Computed values

When the ligand transfer F* + TiCl4 → Cl* + TiFCl3, which hands Cl to a top Al atom (originally bonded to 3 O and 3 F; already with 1 Cl in place of as many F) on fluorinated α-Al2O3(0001), θ(F) = 15.3 nm⁻² (1.37 nm² cell) is calculated with RPBE//r2SCAN+rVV10 (remark: r2SCAN+rVV10 missed its lab check on barriers; a higher saddle may lie on the way; a surface atom is also pulled from its site; the product has a lower form), the overall activation barrier including product desorption (maximum energy increase from any state to a subsequent one) is 1.58 eV.
When the second transition state in the aqueous oxidation of the Si-Si bond of SiH(OH)2-SiH3 (a cluster model of silicon) by H2O2 with HF (3 further explicit waters, etchant at 1 mol/L, its parts already together, multistep oxidation; at this point: Si-O forms, Si-Si breaks, O-O breaks and 2 H transfers) is calculated with ωB97M-V/SMD//B3LYP-D4, the WBI(Si–Si_leaving) is 0.68, the intrinsic atomic orbital (IAO) charge on the Si center is 1.33 e and the IAO atomic charge on the departing Si atom is 0.29 e.
We ran ωB97M-V/SMD//B3LYP-D4 on aqueous Ta-O scission with HF as the etching species (TaO(OH)2-OTaO(OH)2 cluster for Ta2O5) (1 further explicit water, etchant at 1 mol/L, a path on which the metal first binds the new group) (remark: this method missed its lab check; the metal has fewer neighbors than in many solids, so may react far more easily than its film; the metal may hold too few waters; ωB97M-V's barriers on metals are below measured ones; forms with a further bridge, which can be much lower, were left out) and found that its activation free energy at 25 °C (largest rise from the reactants or any earlier minimum) is 58.3 kJ mol⁻¹ and its log10 k (Eyring, per bond, k in s⁻¹, 25 °C, 1 M etchant) is 2.6.
We ran rev-vdW-DF2 on the reaction MoO2Cl2* → MoOCl2* + O* on Si-terminated Mo3Si(110) precovered with 17.7 Mo per nm² (1.35 nm² cell) (remark: this method missed its lab check on clean surfaces' barriers; an adsorbed state may be short-lived; it may split as it lands; the barrier may be far too high, as the path may not begin at the reactant's lowest pose) and found that its forward barrier Ea,fwd, referenced to the adsorbed reactant is 0.47 eV.
When the reaction Ir(C2H4)2(Cp)* → Ir(C2H4)2* + (Cp)* on Ir(111) precovered with 7.4 O per nm² (1.61 nm² cell) is calculated with rev-vdW-DF2 (remark: the barrier may be far too high, as the path may not begin at the reactant's lowest pose; DFT didn't follow the whole path), the Ir–C distance in the transition state, breaking bond is 2.12 Å, the absolute value of the transition-state imaginary frequency, frozen slab is 63 cm^-1, the total net Bader charge of the adsorbed species in the TS geometry is 0.63 e and the change in forward activation energy on including zero-point energy is -0.03 eV.
We ran harmonic transition-state theory on RPBE//rev-vdW-DF2 on the surface step Si3H8* → SiH3SiH2SiH2* + H* on the Ni termination of δ-Ni2Si(100) (cell axes b < a < c) covered beforehand with 2.9 CH2CHCH2 per nm² (1.05 nm² cell) (remark: the layer rearranges into a higher form than its reference, and a lower one may exist; an adsorbate has partly split) and found that its lg(k_rev/s⁻¹) at 300 °C, site-normalised, unit coverages is 9.4.
When a P interstitial (P_i) in cubic yttrium oxide (in the lowest form on its migration path) is calculated with HSE06 hybrid DFT (remark: a rival form or path lies close; not checked against measurements), the relaxation volume for q = -1, EF at the VBM is 17.0 Å^3 and the relaxation volume in charge state -1 with the Fermi level at the conduction band minimum is 12.4 Å^3.
We ran r2SCAN ΔSCF on r2SCAN+rVV10 geometries on a Cl atom (bonded to Al, and to Zr of the surface) of intact adsorbed AlCl3 on hydroxylated m-ZrO2(-111) slab with 4.5 bridge-bonded OH per nm² of surface (coverage 0.75 per nm²) (remark: not checked against measurements; a bond of the surface opens) and found that its EB(Cl 2p3/2) − EB(Cl 2p3/2, Cl bonded to Al in AlCl3 gas) is -2.91 eV, its Cl 2p3/2 BE shift, initial-state part (reference: Cl bonded to Al in gas-phase AlCl3) is -1.32 eV and its final-state contribution to the Cl 2p3/2 core-level shift relative to Cl bonded to Al in gas-phase AlCl3 is -1.59 eV.
We ran harmonic transition-state theory on RPBE//rev-vdW-DF2 on the formation of HCO* and OH* from HCOOH* on ruthenium (0001) precovered with CH2CHCH2 at an areal density of 2.9 × 10¹⁴ cm⁻² (1.02 nm² cell) (remark: any barrier to entering the layer is left out) and found that its log10 of the reactive sticking coefficient at 300 °C, neglecting site blocking by the layer is -8.8.
When an O atom (bonded to 2 Ga and 2 Zn; 3.65 Å from the defect) at interstitial H (charge +1; as a hydroxyl; nearest metals Ga at 2.4 Å, Ga at 2.5 Å, Zn at 2.5 Å, Ga at 2.6 Å and Ga at 3.4 Å) in a-GaZnO (Ga:Zn = 2:1) is calculated with LAK on r2SCAN geometries (remark: such values missed their lab check; a learned potential made the glass; includes a lasting rearrangement of the glass), the C_Q (e²qQ/h) of ¹⁷O is 2.46 MHz.
When an O atom (bonded to 2 In and 2 Zn; 2.60 Å from the defect) at an O vacancy holding one H (charge -1; as H on metal; the missing O was bonded to 2 In and 1 Zn; nearest metals Zn at 1.9 Å, In at 2.1 Å, In at 2.2 Å, Zn at 2.6 Å and Zn at 2.9 Å) in amorphous In-Zn oxide (In:Zn = 1:3) is calculated with LAK on r2SCAN geometries (remark: such values missed their lab check; a learned potential made the glass; it may ionize in a larger cell; metals trap two of the electrons, and in HSE06 such forms are almost never as stable as charge +1), the C_Q (e²qQ/h) of ¹⁷O is 1.52 MHz.
When the reaction InMe3 → InMe2* + Me* (dissociative adsorption) on bare Al(111) (1.10 nm² cell) is calculated with rev-vdW-DF2//r2SCAN+rVV10 (remark: r2SCAN+rVV10 missed its lab check on barriers), the Ea (relative to the adsorbed state) is 0.08 eV, the apparent activation energy (TS relative to the separated reactants) is -0.63 eV, the reverse activation barrier Ea(rev) is 0.50 eV and the overall energy barrier (largest rise from any state to a later one) is 0.08 eV.
We ran r2SCAN ΔSCF on r2SCAN+rVV10 geometries on an N atom (bonded to 2 C and Hf) of intact adsorbed Hf(NMe2)4 on clean hexagonal 4H-SiC(11-20) (coverage 0.93 per nm²) (remark: its lab check passed, but had no case like this; partly dissociated, with a bond stretched by over 18%) and found that its EB(N 1s) (adsorbate-free surface E_vac = 0, calibrated to one experimental line) is 404.42 eV.
When a C atom (in C4H13N2OSn; bonded to 3 H and N; one of 4 alike) of the adsorbed product of the step O-Sn(NMe2)3* + H2O → O-Sn(NMe2)2(OH)* + HNMe2 (earlier: Sn(NMe2)4 binds at O-H and loses NMe2 as HNMe2) on hydroxylated (111)-oriented slab of bixbyite In2O3 with 3.4 bridged OH groups per nm² (coverage 0.56 per nm²) is calculated with PBEsol ΔSCF on r2SCAN+rVV10 geometries (remark: not checked against measurements; the product may have lower forms), the XPS chemical shift of C 1s relative to carbon bonded to 3 H and N in gaseous tetrakis(dimethylamino)tin is -1.23 eV.
We ran DD-RSH-CAM on Y replacing Zn (Y_Zn) in MgZnSe2 (magnesium zinc selenide) (P-4m2) (an ordered alloy) (remark: a further charge may be stable; this method missed its lab check) and found that its lowest stable charge state is -1 e.
We ran transition-state theory on PBE0-D3(BJ) on r2SCAN+rVV10 geometries on one Ar atom in amorphous Sc2O3 (remark: not checked against measurements; a learned potential made the glass; uncertain by an order of magnitude or more; a real film may be far more permeable; in some cells a lower path may be missing, or what the saddle joins is unconfirmed, or the top is approximate, as no saddle converged, or the gas only turns or shifts at the saddle) and found that its lg P at 25 °C (permeability P in mol/(m·s·Pa), dilute permeant, median over 5 cells) is -96.8, its lg P at 200 °C (permeability P in mol/(m·s·Pa), dilute permeant, median over 5 cells) is -66.4 and its lg P at 400 °C (permeability P in mol/(m·s·Pa), dilute permeant, median over 5 cells) is -50.9.
We ran r2SCAN+rVV10 on one He atom in amorphous TiSi2O6 (at one cell's lowest site, centred 2.76 Å from the nearest atom of the undisturbed glass, closest contact He to O 2.84 Å, at rest) (remark: a learned potential made the glass; bonds of the glass change; counted from a lower form of the glass) and found that its highest harmonic frequency from the guest-only partial Hessian is 180 cm^-1, its 2nd highest harmonic vibrational wavenumber of the guest in the rigid glass is 90 cm^-1 and its 3rd highest harmonic normal-mode frequency of the gas species with the glass network fixed is 70 cm^-1.
We ran HSE06 hybrid DFT on the F-S pair (F_i–S_O) in monoclinic hafnium oxide (charge 0, spin 1/2, on the O site with 3 Hf at a mean 2.08 Å, about C1 symmetry, nucleus: Hf with 7 O at 2.10 to 2.25 Å and 1 S at 2.55 Å, 2.55 Å from the atom with the most spin) (remark: this charge is never the stable one; the isotropic part lacks core polarization) and found that its ¹⁷⁷Hf principal hyperfine coupling constant (smallest in magnitude) is -10.2 MHz, its hafnium-177 hyperfine interaction tensor eigenvalue with the middle absolute value is -11.5 MHz and its principal component of A(¹⁷⁷Hf) with the largest absolute value is -12.4 MHz.
We ran ωB97X-D3(BJ) on the TS for gas-phase protolytic ligand exchange between HfI4 and CH3CH(CH3)OH forming Hf(CH3CH(CH3)O)I3 with release of HI (singlet path) and found that its breaking Hf–I bond length is 3.11 Å, its MBO(Hf–I) for the breaking bond is 0.39, its breaking H–O bond length is 1.50 Å, its MBO(H–O) for the breaking bond is 0.15, its r(Hf–O) for the bond being formed is 1.97 Å and its Mayer bond order of the developing hafnium–oxygen bond is 0.92.
When randomly placed Mg atoms on Ti sites in TiSi2 (Fddd) (6.2 per 100 lattice sites, or 19% of the Ti sites) is calculated with DFT (PBEsol), the root mean square deviation (RMSD) of atomic positions from the lattice sites is 0.08 Å and the largest principal lattice strain in any cell vs. the perfect crystal at the same volume (±2 points) is 0.6 %.
When the band of the rock of CH2 bonded to C and N (mixed with the rock of CH3 bonded to C; 6 modes per cell) at the reacting site after the step Si-H* + Hf(NEt2)4 → Si-Hf(NEt2)3* + HNEt2 on H-passivated Si(100)-2×1 surface made up of H–Si–Si–H dimers (1.2 nm² cell) is calculated with DFT (PBEsol) (remark: not checked against measurements; the product may have lower forms), the IR band intensity per simulation cell (electric field along the surface normal) is 1.7 km/mol.
When a W atom (in F5W; bonded to 5 F, and to O of the surface) of the adsorbed product of the step O-H* + WF6 → O-WF5* + HF on hydroxylated rutile SnO2(110) with terminal OH groups at 4.7 per nm² and bridging OH groups at 4.7 per nm² (coverage 0.78 per nm²) is calculated with HSE06 ΔSCF on r2SCAN+rVV10 geometries (remark: its lab check passed, but had no case like this; its calibration, in a metal, may not carry over; the product may have lower forms; less sure, as electrons probably drifted into a level that the hole pulls down; functionals disagree widely; less sure for a transition metal in a compound), the EB(W 4f7/2) (adsorbate-free surface E_vac = 0, calibrated to one experimental line) is 43.17 eV.
When gaseous SrCl2 (name: strontium dichloride) is calculated with binary-encounter-Bethe (BEB) theory on G0W0 levels//ωB97X-D3(BJ) (remark: not checked against measurements), the 100 eV total electron ionisation (EI) cross-section is 10.6 Å², the 200 eV total electron ionisation (EI) cross-section is 7.78 Å², the 500 eV total electron ionisation (EI) cross-section is 4.29 Å² and the 1000 eV total electron ionisation (EI) cross-section is 2.53 Å².
We ran transition-state theory on HSE06-D3(BJ)//r2SCAN+rVV10 on the reaction O-Fe(C5H5)* + H2 → O-FeH* + CpH (co-reactant's ligand exchange; following O-H* + FeCp2 → O-Fe(C5H5)* + CpH; the grafted Fe is bonded to one O and one OH of the surface) on α-cristobalite SiO2(101) with 4.9 single silanols per nm² (1.63 nm² cell) (remark: r2SCAN+rVV10 missed its lab check on barriers; the products lie above the transition state) and found that its log10 r (r in s⁻¹ per free site), from the gas phase at 1 Torr and 100 °C is -11.1, its log10 r (r in s⁻¹ per free site), from the gas phase at 1 Torr and 200 °C is -8.0, its log10 r (r in s⁻¹ per free site), from the gas phase at 1 Torr and 300 °C is -6.0 and its log10 r (r in s⁻¹ per free site), from the gas phase at 1 Torr and 400 °C is -4.6.
We ran ωB97M-V/SMD//B3LYP-D4 with no outer waters and a literature proton hydration energy on the aqueous half-reaction [TiCl3(OH)(H2O)2] + e⁻ ⇌ [TiCl3(OH)(H2O)2]⁻ (remark: this method missed its lab check; the method's mean absolute error on like measurements is 0.49 V) and found that its standard reduction potential on the SHE scale is 0.39 V.
When an Al interstitial (Al_i) in indium gallium zinc oxide (R3m) (ordered model, charge +3, no free-carrier scattering, averaged over directions) is calculated with PBEsol (partly with r2SCAN force constants) + T-matrix and Boltzmann transport (remark: the same calculation in r2SCAN missed its lab check on dopants that give free carriers; the defect's scattering is probably a little low; the real, disordered material conducts heat much less well), the phononic thermal conductivity at 300 K with 1 × 10¹⁷ defects per cubic centimeter is 22.7 W/m·K, the phonon thermal conductivity at 300 K and a defect density of 1 × 10¹⁸ cm⁻³ is 22.5 W/m·K, the phonon thermal conductivity at 300 K and a defect density of 1 × 10¹⁹ cm⁻³ is 20.8 W/m·K, the phonon thermal conductivity at 300 K and a defect density of 1 × 10²⁰ cm⁻³ is 14.1 W/m·K and the phononic thermal conductivity at 300 K with 1 × 10²¹ defects per cubic centimetre is 6.51 W/m·K.
When the Mg-Cd pair (Mg_Ga–Cd_Ga) in zinc blende gallium phosphide (F-43m) (charge -1, spin 1/2, about Cs symmetry, nucleus: P with 4 Ga at 2.35 to 2.37 Å, 3.75 Å from the atom with the most spin, mean of 2 alike) is calculated with HSE06 hybrid DFT (remark: the isotropic part lacks core polarization), the isotropic component of the phosphorus-31 hyperfine tensor is 9.67 MHz and the dipolar ³¹P hyperfine coupling T (A∥ = A_iso + 2T) is 9.38 MHz.
When substitutional zinc (Zn_Hf) near the interface in an amorphous HfO2-on-InGa3Zn2O8 stack, both layers amorphous (0.1 Å into the amorphous InGa3Zn2O8 from interface 1, at a site bonded to 6 O) is calculated with TASK (remark: one site in one model; a metastable level in HSE06; the glass itself may hold the carrier; includes a wider rearrangement of the stack; not converged with the cell's size; the same calculation in HSE06 missed its lab check), the Et − Ev (0/-1), a-InGa3Zn2O8 is 0.72 eV.
When an O atom (bonded to 3 In at 2.00 to 2.13 Å) in amorphous In-Ga oxide (In:Ga = 2:1) (defect-free, quenched sample 7) is calculated with HSE06 on r2SCAN geometries (remark: such values missed their lab check; a learned potential made the glass), the C_Q (e²qQ/h) of ¹⁷O is 5.05 MHz.
When the reaction cyclo[CH(SiI3)CHCHCHCH]* → cyclo[CH(SiI2)CHCHCHCH]* + I* on Si-terminated ZrSi2(021) (axes c < a < b) is calculated with harmonic transition-state theory on optB88-vdW//rev-vdW-DF2 (remark: the same calculation in rev-vdW-DF2 missed its lab check on barriers), the log10(kf/s⁻¹) at 200 °C is 6.5, the log10(kf/s⁻¹) at 300 °C is 7.6, the log10(kf/s⁻¹) at 400 °C is 8.4, the lg(k_rev/s⁻¹) at 300 °C, site-normalised, unit coverages is -1.2 and the log10 of the fraction of gas-phase collisions with the surface that lead to reaction at 300 °C is 0.0.
We ran r2SCAN meta-GGA on Sb-doped InGaZnO4 (R3m, 4% of In sites, 4.9×10²⁰ cm⁻³) (crystal with Ga and Zn in separate layers, periodic array of neutral dopants, at the undoped r2SCAN lattice, no spin-orbit coupling) (remark: not checked against measurements) and found that its folding-corrected conduction band slope dE/dk relative to the undoped band's, at the energy one electron per dopant would fill up to is 0.95, its conduction-band unfolding weight at the nominal Fermi energy for one electron per impurity is 81 %, its Sb character of the conduction band at the Fermi level corresponding to one electron per dopant is 3.6 % and its projected weight of the undoped conduction band on the atom to be replaced, at the level one electron per dopant would reach is 1.2 %.
When the formation of SiH3SiH2SiH2* and HF* from Si3H8* and F* on Si-terminated MoSi2(10-11) (hexagonal phase) is calculated with r2SCAN+rVV10//rev-vdW-DF2 (remark: the same calculation in rev-vdW-DF2 missed its lab check; the surface itself rearranges), the reaction barrier referenced to the separately adsorbed reactants is 1.57 eV.